Computed values

HSE06-D3(BJ)//r²SCAN+rVV10 run on fluorinated beta-Ga2O3(010), 11.6 F/nm², ligand transfer F* + Ga(CH3)3 → CH3* + GaF(CH3)2, which hands CH3 to a top Ga atom (originally bonded to 3 F and 2 O), A = 1.37 nm² per surface cell (remark: not checked against measurements; the product has a lower form; the surface is metastable, as it has a lower form) finished: ΔE_rxn (separated reactants → separated products) = 0.29 eV, product desorption energy = 2.87 eV
ωB97M-V/SMD//B3LYP-D4 run on the first transition state in the aqueous cleavage of the Si-N bond of Si(NH2)3-NH2 (a cluster model of silicon nitride) by water (helped by H2PO4⁻), 3 further explicit waters, etchant at 1 mol/L, associative path; at this point: Si-O forms finished: bond order (Wiberg) of the Si–N linkage to the departing fragment = 0.52, IAO charge on the central Si atom = 1.73 e, IAO atomic charge on the departing N atom = -0.78 e, Wiberg bond index (WBI) for the incipient Si–O bond = 0.22
r²SCAN with semicore states run on amorphous In-Ga-Zn oxide (In:Ga:Zn = 3:2:1), Ga atom (bonded to 4 O at 1.83 to 1.89 Å), defect-free, quenched sample 2 (remark: such values missed their lab check; a learned potential made the glass) finished: ⁷¹Ga QCC (C_Q) = 10.0 MHz
PBE0-D3(BJ) run on gas-phase reaction Ir(acac)3 → Ir(acac)2(CH3) + CH3C(O)CHCO, acac: acetylacetonate (remark: not checked against measurements) finished: ΔH_rxn at 298 K = 223.5 kJ mol⁻¹, ΔS_rxn (298 K, 1 bar) = 236 J/(mol K)
transition-state theory on HSE06-D3(BJ)//r²SCAN+rVV10 run on amorphous HfO2 surface bearing 6.7 OH groups per nm², reaction OH* + BuCCH → C6H9* + H2O (BuCCH = 1-hexyne), in-plane cell area 1.19 nm², pressure of the gas 10 Pa (remark: r2SCAN+rVV10 missed its lab check on sticking probabilities; one patch of a glass that a learned potential made) finished: log10 of the site-normalised net rate (s⁻¹) at 150 °C, parallel reactions not considered = -1.8, log10 of the site-normalised net rate (s⁻¹) at 250 °C, parallel reactions not considered = -0.8, log10 of the site-normalised net rate (s⁻¹) at 350 °C, parallel reactions not considered = -0.4, log10 of the site-normalised net rate (s⁻¹) at 450 °C, parallel reactions not considered = -0.3
transition-state theory on ωB97M-V//PBE0-D3(BJ) run on gas-phase reaction B(nBu)Cl2 → BHCl2 + C4H8, C4H8: 1-butene (remark: not checked against measurements) finished: log10 k∞ (s⁻¹) at 200 °C = -4.3, log10 k∞ (s⁻¹) at 300 °C = -1.3, log10 k∞ (s⁻¹) at 400 °C = 0.8
DFT-r2SCAN run on a-Ga-Zn-O (cation ratio Ga:Zn = 2:1), O atom (neighbours Ga at 1.83 Å (which has 5 O), Ga at 1.83 Å (3 O), Zn at 1.97 Å (3 O); 2.46 Å from the defect) at an O vacancy holding two H (charge +1; as two H on metals; the missing O was bonded to 2 Ga and 1 Zn; nearest metals Zn at 1.8 Å, Ga at 1.9 Å, Ga at 2.2 Å, Ga at 3.0 Å and Ga at 3.3 Å) (remark: a learned potential made the glass; the structure isn't a minimum in HSE06; this form is never the stable one in HSE06) finished: local s spin magnetization inside the PAW sphere = 0.003 electrons, p-projected spin density integrated over the atomic PAW sphere = 0.043 electrons
DFT-r2SCAN run on O_i in a-In-Ga-Zn-O (In:Ga:Zn = 1:2:1), at a site where it rests at charge 0 as a peroxide ion, with O bonded to Zn at 2.00 Å, Zn at 2.03 Å, Zn at 2.14 Å, and O bonded to Ga at 2.03 Å, Fermi level at the conduction band minimum, against ½O2 (remark: a learned potential made the glass; not checked against measurements, and a related check on crystals missed; a single hole may be bound too weakly; one site in one model) finished: energy of formation for charge state -1 = 0.39 eV
rev-vdW-DF2 run on Rh(C2H5)(CO)2* + H* → Rh(CO)2* + C2H6* on RhAl(110) (Al/Rh termination) finished: TS Rh···C distance (bond cleavage) = 2.18 Å, transition-state C–H distance for the bond being formed = 1.79 Å, imaginary frequency of the transition state (magnitude, rigid slab) = 576 1/cm, Q_ads^TS (Bader, net) = -0.91 e, change in forward activation energy on including zero-point energy = 0.02 eV
harmonic transition-state theory on rev-vdW-DF2 run on decomposition of chemisorbed or physisorbed Sc(C2H5)I2 to surface-bound Sc(C2H4)I2 and H on Al/Sc-terminated Al3Sc(111) (remark: this method missed its lab check on barriers; the barrier may be too low, as DFT didn't follow the whole path) finished: log10 of the forward rate constant in s⁻¹ at 200 °C = 6.1, log10 of the forward rate constant in s⁻¹ at 300 °C = 7.3, log10 of the forward rate constant in s⁻¹ at 400 °C = 8.2, log₁₀(k_−1/s⁻¹), reverse step, per site with θ = 1 for each reacting adsorbate, T = 300 °C = 7.8
r²SCAN + transition-state theory run on V_O+H complex in a-InGaO with In:Ga = 1:2, site average (remark: a learned potential made the glass; not checked against measurements) finished: log10 hopping rate [s⁻¹], metal-bound H to OH, lowest-E_a hop, charge state +1, 100 °C = -1.7, log10 hopping rate [s⁻¹], metal-bound H to OH, lowest-E_a hop, charge state +1, 250 °C = 2.6, log10 hopping rate [s⁻¹], metal-bound H to OH, lowest-E_a hop, charge state +1, 400 °C = 5.0
r²SCAN with semicore states run on glassy In2O3, O atom (bonded to 4 In at 2.13 to 2.35 Å) (the higher in coupling of 2 such), quenched, defect-free, sample ID 1 (remark: such values missed their lab check; a learned potential made the glass; the sign means little, as η is near 1) finished: ¹⁷O NMR quadrupolar coupling parameter C_Q = 2.91 MHz
PBEsol (partly with r²SCAN force constants) + T-matrix and Boltzmann transport run on zinc-blende Ge0.5Si0.5, chromium replacing silicon, chemically ordered model, uncharged defects at 1E20/cm³, 2 unpaired e⁻ per defect (remark: the same calculation in r2SCAN missed its lab check; leaves out scattering by the defect's spin or reorientation; from a small supercell, whose images affect the defect strongly; the real, disordered material conducts heat much less well) finished: mode-averaged phonon scattering rate at 0.5 THz due solely to defect-induced mass disorder = 0.0013 ns⁻¹, mode-averaged phonon scattering rate at 1 THz due solely to defect-induced mass disorder = 0.024 ns⁻¹, mode-averaged phonon scattering rate at 1.5 THz due solely to defect-induced mass disorder = 0.16 ns⁻¹, mode-averaged phonon scattering rate at 2 THz due solely to defect-induced mass disorder = 1.0 ns⁻¹, mode-averaged phonon scattering rate at 3 THz due solely to defect-induced mass disorder = 6.7 ns⁻¹, mode-averaged phonon scattering rate at 4 THz due solely to defect-induced mass disorder = 4.1 ns⁻¹
B3LYP-D4/C-PCM run on aqueous-phase reaction in which HO2⁻ oxidizes the Ge-Ge bond of the germanium model cluster Ge(GeH3)2F-GeH3, 1 M etchant, +3 explicit H2O, multi-step oxidation (remark: this method missed its lab check; ωB97M-V's barriers for Ge and SiGe are far above those from measured etch rates) finished: Gibbs free energy increase at 25 °C between the two points that define the ωB97M-V barrier = 63.6 kJ mol⁻¹
CCSD(T)//ωB97X-D3(BJ) run on gas-phase DEA reaction SiF2(OSiH3) + e⁻ → SiF(OSiH3) + F⁻ (remark: not checked against measurements) finished: thermochemical onset at 0 K = 1.22 eV
B3LYP-D4/C-PCM run on the aqueous cleavage of the In-O bond of In(OH)2(H2O)-OGa(OH)2(H2O) (a cluster model of an oxide of In, Ga, Zn or Sn, such as IGZO or ITO) by HCl, 3 further explicit waters, etchant at 1 mol/L, its parts already together, a path on which the metal first binds the new group (remark: this method missed its lab check; the metal has fewer neighbors than in many solids, so may react far more easily than its film; the metal may hold too few waters; ωB97M-V's barriers on metals are below measured ones; forms with a further bridge, which can be much lower, were left out) finished: Gibbs free energy increase at 25 °C between the two points that define the ωB97M-V barrier = 34.6 kJ mol⁻¹
a collision-limit estimate on r²SCAN-D4//PBE0-D3(BJ) run on gas-phase reaction TiF(NMe2)3 → Ti(NMe2)3 + F (remark: not checked against measurements) finished: upper-limit estimate of log10(k_∞ / s⁻¹) at T = 200 °C = -52.5, upper-limit estimate of log10(k_∞ / s⁻¹) at T = 300 °C = -40.3, upper-limit estimate of log10(k_∞ / s⁻¹) at T = 400 °C = -31.8
r²SCAN+rVV10 run on wurtzite GaN with Sb on 16.7% of the cation sites, stress-free, one quasi-random Ga40Sb8N48 cell, single domain (remark: this method missed its lab check; the gap is narrow, which makes responses unsure) finished: piezoelectric charge constant d33 = 0.8 pm/V, piezoelectric charge constant d31 = -0.3 pm/V, piezoelectric charge constant d15 = -3.8 pm/V, film piezoelectric modulus d33,f under substrate clamping, along c = 0.61 pm/V
RPBE//r²SCAN+rVV10 run on adsorbate-free wurtzite-type ZnO(10-10), etch step CH3Cl(g) → CH3 (on 1 O) + Cl (on 2 Zn) (CH3Cl breaking its C-Cl bond), 1.34 nm² slab model (remark: not checked against measurements) finished: initial-state adsorption energy E_ad (negative for binding) = -0.12 eV, ΔE (separated reactants → product) = -0.76 eV
DFT-r2SCAN run on Al3Lu (space group Pm-3m, cubic), interstitial nitrogen atom finished: relaxation volume V_rel calculated with a supercell of 216 lattice sites = 6.5 Å³, distance from the point-defect atom to the closest aluminum atom = 2.03 Å, Bader charge of the N defect atom = -2.68 e
rev-vdW-DF2 run on the reaction CCO* → CO* + C* on Mo(321) finished: C–C separation in the transition state of the bond undergoing scission = 1.98 Å, imaginary frequency of the transition state (magnitude, rigid slab) = 370 1/cm, Q_ads^TS (Bader, net) = -1.90 e, change in forward activation energy on including zero-point energy = -0.05 eV
HSE06 ΔSCF on r²SCAN+rVV10 geometries run on α-cristobalite SiO2(101) with 4.9 single silanols per nm², C atom (in C3H8Si; bonded to 2 H and Si) of the adsorbed product of the step O-SiMe3* + H → O-SiMe2(CH2)* + H2 (earlier: SiMe3(NMe2) binds at O-H and loses NMe2 as HNMe2), coverage 0.61 per nm² (remark: not checked against measurements; the product may have lower forms; less sure, as electrons probably drifted into a level that the hole pulls down; about the mean of a spin-split line) finished: C 1s binding energy shift vs. C bound to 3 H and Si in gas-phase DMATMS = 0.71 eV
LAK run on CaIrSi3 (space group I4mm, tetragonal), r2SCAN-optimized geometry finished: specific Sharvin conductance, (001) plane = 0.516 ×10¹⁵ S/m², specific Sharvin conductance, (100) plane = 0.438 ×10¹⁵ S/m², specific Sharvin conductance, (110) plane = 0.453 ×10¹⁵ S/m², specific Sharvin conductance, (101) plane = 0.466 ×10¹⁵ S/m², specific Sharvin conductance, (111) plane = 0.457 ×10¹⁵ S/m²
transition-state theory on r²SCAN-D4//PBE0-D3(BJ) run on gas-phase reaction SiH3Cl + HF → SiH2FCl + H2 (remark: not checked against measurements; the barrier from the reactants' complex may be much higher) finished: log10 of the pseudo-first-order rate coefficient (s⁻¹) at 200 °C under 100 Pa of the co-reactant = -7.5, log10 of the pseudo-first-order rate coefficient (s⁻¹) at 300 °C under 100 Pa of the co-reactant = -5.6, log10 of the pseudo-first-order rate coefficient (s⁻¹) at 400 °C under 100 Pa of the co-reactant = -4.2
ωB97X-D3(BJ) run on reactant complex of the gas-phase reaction Hf(N(CH3)2)3Cp + SiH3NHSiH3 → Hf(N(SiH3)2)(N(CH3)2)3 + CpH, singlet; second reactant: a molecular model of an imide bridge; surface modeled: silicon nitride finished: distance between the Hf and C atoms whose bond is broken in the reaction = 2.50 Å, Hf-C Mayer bond order (bond broken by the reaction) = 1.69, distance between the H and N atoms whose bond is broken in the reaction = 1.02 Å, H-N Mayer bond order (bond broken by the reaction) = 0.82, r(Hf–N) for the bond made in the reaction = 3.89 Å, Hf-N MBO (bond formed on reaction) = 0.04
ωB97M-V//PBE0-D3(BJ) run on gas-phase reaction Mo(CO)5 → Mo(CO)4 + CO (remark: this method missed its lab check) finished: BDE_298 = 146.6 kJ mol⁻¹, reaction Gibbs free energy at 298 K and 1 bar = 100 kJ mol⁻¹, reaction Gibbs free energy at 500 K and 1 bar = 67 kJ mol⁻¹, reaction Gibbs free energy at 700 K and 1 bar = 35 kJ mol⁻¹
DFT-r2SCAN run on zinc blende AlN co-doped with 4.17% Mg and 2.08% Ta on the cation sites, zero pressure, one Al45Mg2TaN48 SQS (remark: not checked against measurements) finished: energy relative to the wurtzite-type (B4) structure = 62.8 meV per formula unit
r²SCAN+rVV10 run on Si32C16O48H32 model of organosilicate glass (SiCOH) in which one bridge in four is CH2, reaction Si-O + HBr → Si-Br + H-O of one molecule with one Si-O bond, attack at the Si of one SiO3C1 unit, 1.63 Å bond picked for low saddle-point energy, leaving O shared by 2 Si with a bridging angle of 130° (remark: not checked against measurements; the glass is a bond-switching model) finished: pre-reaction complex (PRC) formation energy from the free gas molecule and the empty glass host = -0.27 eV
r²SCAN+rVV10 run on β-ZrF4(-111), ligand transfer F* + Si(CH3)4 → CH3* + SiF(CH3)3, which hands CH3 to a top Zr atom (originally bonded to 6 F), 1.80 nm² cell (remark: not checked against measurements) finished: binding energy of the reactant on the surface before reaction (negative if bound) = -0.50 eV, ΔE_rxn (separated reactants → separated products) = 0.80 eV, ΔE from separated reactants to adsorbed products, prior to desorption = -0.05 eV, product desorption energy = 0.86 eV
HSE06 on r²SCAN+rVV10 geometries run on polar o-Hf0.5Zr0.5O2 with 6.25% of the cations replaced by Ge, film orientation (001), biaxial strain 0%, one Hf15Zr15Ge2O64 SQS, switching path: uniform, via tetragonal (remark: not checked against measurements; the tetragonal structure is distorted) finished: switching barrier E_b = 29.8 meV per formula unit
r²SCAN-D4//ωB97X-D3(BJ) run on gas-phase dissociative electron attachment e⁻ + CoMe(CO)2 → CoMe(CO)⁻ + CO (remark: not checked against measurements) finished: thermochemical onset at 0 K = -0.17 eV
r²SCAN+rVV10 run on Zn-Zr co-doped wurtzite AlN with 8.33% Zn and 8.33% Zr on the cation sites, stress-free, single Al40Zn4Zr4N48 special quasirandom structure, collective polarization reversal through the hexagonal-BN-like intermediate (remark: not checked against measurements) finished: switching barrier E_b = 189.9 meV per formula unit, energy of the switched state referenced to the as-built state, dopants staying on the same sites = 0.9 meV per formula unit, spontaneous polarisation along c, taken as half the switched charge = 125.0 μC/cm2